Calculated properties

We ran PBEsol+D3(BJ) on GeSi$_{2}$N$_{4}$ (100) in P2$_{1}$/m, no. 11 (t$_{film}$ = 13.5 Å) and found that its ionization potential is 6.9 eV. We ran PBEsol on the (11-20) surface of In2Ga3P5 in R3m (5.9 Å film) and found that its ionization potential is 5.3 eV. We ran PBE+D3(BJ) on a 2D slab of ZnCd$_{3}$Se$_{4}$ in I$\bar{4}$2m, no. 121 (3-layer-thick film) and found that its ionization potential is 5.8 eV. When In$_{2}$GaAl$_{2}$As$_{5}$ (010) in Cm, no. 8 (t$_{film}$ = 4.1 Å) is calculated with HSE06@PBE, the ionization potential is 5.7 eV.